First-principles data

With HSE06, we obtain for B2PAs (Pmc21) (+1.2% biaxial strain in the (001) plane) a V/N of 12.8 Å³/atom.
With PBEsol, we obtain for MnCoNiTl (F-43m) (on the lattice of MnCoNiSn) (remark: without LO-TO splitting) a maximum zone-center phonon frequency (no LO-TO splitting) of 242 cm-1.
Calculations on Zn₄Cd₂S₂TeSe₃ (No. 5) with MGGAC yield a me* of 0.18 m0.
With HSE06, we obtain for Sn₃C₃Si₂ (No. 156) a density of states within about 0.2 eV of the Fermi energy of 0.157 states/eV per atom.
With r2SCAN, we obtain for V4WFe (Cmmm) (remark: without LO-TO splitting) a maximum zone-center phonon frequency (no LO-TO splitting) of 343 cm-1.
Calculations on Bi₃SbSe₆ (No. 160) with PET-OMAD-S+D3(BJ) (machine-learned potential) yield a formation energy per atom of -0.35 eV per atom.
With vdW-DF2, we obtain for GaIr₃V₂ (No. 123) a density of states within about 0.2 eV of the Fermi energy of 0.961 states/eV per atom.
With PBEsol, we obtain for SrZrP2O8 (C2/m) a computed E_gap of 4.12 eV.
Calculations on MoSi2-type AlAu₂ (under biaxial strain of +2% in the (110) plane) with LDA yield a density of states within about 0.2 eV of the Fermi energy of 0.224 states/eV per atom, an average electron speed at the Fermi level of 11.84 10⁵ m/s and an average of the two in-plane principal stresses (tension taken as positive) of 2.988 GPa.
Calculations on ZnCd₂SeTe₂ (No. 119) with LDA yield a formation energy per atom of -0.43 eV per atom.
With r2SCAN, we obtain for Ti₂Ge (No. 139) a density of states within about 0.2 eV of the Fermi energy of 0.602 states/eV per atom, an average electron speed at the Fermi level of 2.336 10⁵ m/s, a Drude ħω_p (rms average over x, y and z) of 2.528 eV, an ωp (basal plane) of 2.161 eV, a ħω_p,c of 3.137 eV and a ρ0λ averaged over transport directions of 23.57 10⁻¹⁶ Ω m².
Calculations on IrHfCa (No. 129) with r2SCAN yield a density of states within about 0.2 eV of the Fermi energy of 1.021 states/eV per atom, a Drude ħω_p (rms average over x, y and z) of 3.098 eV, an ωp (basal plane) of 3.508 eV, a ħω_p,c of 2.043 eV, a ρ0λ averaged over transport directions of 16.90 10⁻¹⁶ Ω m² and an in-plane ρ0 × λ (⊥ c) of 13.18 10⁻¹⁶ Ω m².
Calculations on ordered Mg₀.₂₅Zn₀.₇₅O (No. 115) (lattice parameters set to CdZn₃O₄ values) with MACE-MPA-0 (machine-learned potential) yield a lowest zone-center optical phonon frequency (negative if imaginary) of 97.36 cm-1.
With HSEsol, we obtain for calcium dioxide (CaO₂) (No. 63) (under biaxial strain of -3% in the (001) plane) a computed E_gap of 4.49 eV.
Calculations on ScNaS₂ (No. 164) with LDA yield a computed Eg^dir of 2.255 eV.
With r2SCAN, we obtain for Al₂In₃N₃Sb₂ (No. 160) a formation energy per atom of -0.12 eV per atom.